Calculated properties

α-quartz SiO2(10-10) with 7.6 vicinal silanols per nm², band of the Si-O stretch of OH bonded to Si (mixed with the motion of the slab's own bonds; the higher in wavenumber of 2 such; 5 modes per cell), 1.3 nm² cell by rev-vdW-DF2 (remark: such values missed their lab check in r2SCAN+rVV10) => intensity-weighted band center in the harmonic approximation 957 cm⁻¹
low-density amorphous InGaZnO4 (5.24 g/cm³), O atom (neighbours Zn at 1.93 Å (which has 3 O), In at 2.11 Å (5 O), In at 2.14 Å (5 O); 3.42 Å from the defect) at an O vacancy (charge +2; the missing O was bonded to 2 Ga and 1 Zn; nearest metals Ga at 2.2 Å, Zn at 2.3 Å, Ga at 2.6 Å, Zn at 3.0 Å and Ga at 3.3 Å) by HSE06 on r2SCAN geometries (remark: such values missed their lab check; a learned potential made the glass; the structure isn't a minimum in HSE06; includes a lasting rearrangement of the glass) => ¹⁷O QCC (C_Q) 5.35 MHz, η_Q 0.28